{"compound": "TaMoRhPt", "space_group": "Pmmm", "method": "r²SCAN", "Ta-site V_zz [×10²¹ V/m²]": 2.75, "EFG asymmetry parameter η at the Ta site": 0.77, "modulus of the tantalum nuclear quadrupole coupling e²Qq/h [MHz]": 211, "highest zero-field quadrupole resonance frequency of the Ta nuclei [MHz]": 42.3, "Mo-site V_zz [×10²¹ V/m²]": 2.92, "EFG asymmetry parameter η at the Mo site": 0.24}
{"compound": "orthorhombic Ag4AuZn3", "space_group": "Pmm2", "method": "r²SCAN", "Au-site V_zz [×10²¹ V/m²]": 3.34, "EFG asymmetry parameter η at the Au site": 0.39, "modulus of the gold nuclear quadrupole coupling e²Qq/h [MHz]": 44.2, "highest zero-field quadrupole resonance frequency of the Au nuclei [MHz]": 22.6}
{"compound": "tetragonal SrMg2PtAu", "space_group": "I4mm", "method": "r²SCAN", "Pt-site V_zz [×10²¹ V/m²]": -18.9, "EFG asymmetry parameter η at the Pt site": 0.00, "Au-site V_zz [×10²¹ V/m²]": -26.4, "EFG asymmetry parameter η at the Au site": 0.00}
{"compound": "monoclinic La6IrPd3", "space_group": "P2_1/c", "method": "r²SCAN", "Ir-site V_zz [×10²¹ V/m²]": 14.3, "EFG asymmetry parameter η at the Ir site": 0.27, "modulus of the iridium nuclear quadrupole coupling e²Qq/h [MHz]": 282, "highest zero-field quadrupole resonance frequency of the Ir nuclei [MHz]": 143}
{"compound": "orthorhombic Hf2ZrNiIr2Al3", "space_group": "Amm2", "method": "r²SCAN", "Hf-site V_zz [×10²¹ V/m²]": 17.1, "modulus of the hafnium nuclear quadrupole coupling e²Qq/h [MHz]": 1395, "highest zero-field quadrupole resonance frequency of the Hf nuclei [MHz]": 299}
{"compound": "hexagonal Ba2AuZnGe2", "space_group": "P-6m2", "method": "r²SCAN", "Au-site V_zz [×10²¹ V/m²]": 33.0, "EFG asymmetry parameter η at the Au site": 0.00}
{"compound": "orthorhombic Zr4IrCu", "space_group": "Cmmm", "method": "r²SCAN", "Ir-site V_zz [×10²¹ V/m²]": -7.76, "EFG asymmetry parameter η at the Ir site": 0.72, "modulus of the iridium nuclear quadrupole coupling e²Qq/h [MHz]": 153, "highest zero-field quadrupole resonance frequency of the Ir nuclei [MHz]": 82.9}
{"compound": "hexagonal LaFe2Al3", "space_group": "P6/mmm", "method": "r²SCAN", "La-site V_zz [×10²¹ V/m²]": 12.6, "EFG asymmetry parameter η at the La site": 0.00, "modulus of the lanthanum nuclear quadrupole coupling e²Qq/h [MHz]": 62.7, "highest zero-field quadrupole resonance frequency of the La nuclei [MHz]": 13.4, "Fe-site V_zz [×10²¹ V/m²]": -4.28, "EFG asymmetry parameter η at the Fe site": 0.00}
{"compound": "tetragonal Ce2IrIn8", "space_group": "P4/mmm", "method": "r²SCAN", "Ir-site V_zz [×10²¹ V/m²]": -1.39, "EFG asymmetry parameter η at the Ir site": 0.00, "modulus of the iridium nuclear quadrupole coupling e²Qq/h [MHz]": 27.5, "highest zero-field quadrupole resonance frequency of the Ir nuclei [MHz]": 13.7}
{"compound": "orthorhombic MnRh4Ir", "space_group": "Cmmm", "method": "r²SCAN", "Ir-site V_zz [×10²¹ V/m²]": -6.32, "EFG asymmetry parameter η at the Ir site": 0.22}
{"compound": "monoclinic Ba2Au2In3", "space_group": "C2/m", "method": "r²SCAN", "Au-site V_zz [×10²¹ V/m²]": 16.2, "EFG asymmetry parameter η at the Au site": 0.28}
{"compound": "hexagonal K4NaAuP2", "space_group": "P6_3/mmc", "method": "r²SCAN+rVV10", "Au-site V_zz [×10²¹ V/m²]": -60.9, "EFG asymmetry parameter η at the Au site": 0.00}
{"compound": "orthorhombic Y2Pt", "space_group": "Pnma", "method": "r²SCAN", "Pt-site V_zz [×10²¹ V/m²]": 15.9, "EFG asymmetry parameter η at the Pt site": 0.50}
{"compound": "tetragonal BaCaMg2Pd", "space_group": "P4/mmm", "method": "r²SCAN", "Ba-site V_zz [×10²¹ V/m²]": -2.00, "EFG asymmetry parameter η at the Ba site": 0.00, "modulus of the barium nuclear quadrupole coupling e²Qq/h [MHz]": 11.4, "highest zero-field quadrupole resonance frequency of the Ba nuclei [MHz]": 5.70}
{"compound": "monoclinic Ca4IrIn", "space_group": "C2/c", "method": "r²SCAN", "Ir-site V_zz [×10²¹ V/m²]": -39.9, "EFG asymmetry parameter η at the Ir site": 0.07, "modulus of the iridium nuclear quadrupole coupling e²Qq/h [MHz]": 787, "highest zero-field quadrupole resonance frequency of the Ir nuclei [MHz]": 394}
{"compound": "trigonal Ba3SrIr2O9", "space_group": "P-3m1", "method": "r²SCAN", "Ir-site V_zz [×10²¹ V/m²]": -3.79, "EFG asymmetry parameter η at the Ir site": 0.00}
{"compound": "orthorhombic ZrIrSi", "space_group": "Pnma", "method": "r²SCAN", "Ir-site V_zz [×10²¹ V/m²]": -10.1, "EFG asymmetry parameter η at the Ir site": 0.66}
{"compound": "rhombohedral Na4Rh3IrSe8", "space_group": "R-3m", "method": "r²SCAN", "Ir-site V_zz [×10²¹ V/m²]": 8.80, "EFG asymmetry parameter η at the Ir site": 0.00, "modulus of the iridium nuclear quadrupole coupling e²Qq/h [MHz]": 174, "highest zero-field quadrupole resonance frequency of the Ir nuclei [MHz]": 86.8}
{"compound": "tetragonal CuHg2GaSe4", "space_group": "I-42m", "method": "r²SCAN+rVV10", "Hg-site V_zz [×10²¹ V/m²]": -9.25, "EFG asymmetry parameter η at the Hg site": 0.00}
{"compound": "hexagonal Pt2HfIn", "space_group": "P6_3/mmc", "method": "r²SCAN", "Pt-site V_zz [×10²¹ V/m²]": -16.5, "EFG asymmetry parameter η at the Pt site": 0.00}
{"compound": "tetragonal La5InGe2", "space_group": "I4/mcm", "method": "r²SCAN", "In-site V_zz [×10²¹ V/m²]": -0.69, "EFG asymmetry parameter η at the In site": 0.00, "modulus of the indium nuclear quadrupole coupling e²Qq/h [MHz]": 12.9, "highest zero-field quadrupole resonance frequency of the In nuclei [MHz]": 2.14, "Ge-site V_zz [×10²¹ V/m²]": 4.85, "EFG asymmetry parameter η at the Ge site": 0.89}
{"compound": "hexagonal ThAu2", "space_group": "P6/mmm", "method": "r²SCAN", "Au-site V_zz [×10²¹ V/m²]": 43.1, "EFG asymmetry parameter η at the Au site": 0.00}
{"compound": "hexagonal BaIr", "space_group": "P6_3/mmc", "method": "r²SCAN", "Ir-site V_zz [×10²¹ V/m²]": 13.1, "EFG asymmetry parameter η at the Ir site": 0.00}
{"compound": "Ca6IrPt", "space_group": "P-31c", "method": "r²SCAN", "Ir-site V_zz [×10²¹ V/m²]": 2.48, "EFG asymmetry parameter η at the Ir site": 0.00}
{"compound": "Zr5AuZn4", "space_group": "P4/mmm", "method": "r²SCAN", "Au-site V_zz [×10²¹ V/m²]": -17.2, "EFG asymmetry parameter η at the Au site": 0.00, "modulus of the gold nuclear quadrupole coupling e²Qq/h [MHz]": 227, "highest zero-field quadrupole resonance frequency of the Au nuclei [MHz]": 114}
{"compound": "tetragonal PtAgAu2", "space_group": "P4/mmm", "method": "r²SCAN", "Pt-site V_zz [×10²¹ V/m²]": -4.16, "EFG asymmetry parameter η at the Pt site": 0.00, "Au-site V_zz [×10²¹ V/m²]": 9.09, "EFG asymmetry parameter η at the Au site": 0.91}
{"compound": "Ca2GaIrO6", "space_group": "P21/c", "method": "r²SCAN", "Ir-site V_zz [×10²¹ V/m²]": 22.0, "EFG asymmetry parameter η at the Ir site": 0.19, "modulus of the iridium nuclear quadrupole coupling e²Qq/h [MHz]": 434, "highest zero-field quadrupole resonance frequency of the Ir nuclei [MHz]": 218}
{"compound": "monoclinic Mg2Au2Al3", "space_group": "C2/m", "method": "r²SCAN", "Au-site V_zz [×10²¹ V/m²]": -10.7, "EFG asymmetry parameter η at the Au site": 0.17}
{"compound": "tetragonal PdCu5Au2", "space_group": "I4/mmm", "method": "r²SCAN", "Au-site V_zz [×10²¹ V/m²]": -10.2, "EFG asymmetry parameter η at the Au site": 0.57}
{"compound": "MgNb2Ir3", "space_group": "P4/mmm", "method": "r²SCAN", "Nb-site V_zz [×10²¹ V/m²]": 0.24}
{"compound": "tetragonal Ca2AuGe", "space_group": "P4/mmm", "method": "r²SCAN", "Au-site V_zz [×10²¹ V/m²]": -4.23, "EFG asymmetry parameter η at the Au site": 0.00}
{"compound": "orthorhombic Gd2Pt", "space_group": "Pnma", "method": "r²SCAN", "Pt-site V_zz [×10²¹ V/m²]": -14.2, "EFG asymmetry parameter η at the Pt site": 0.64}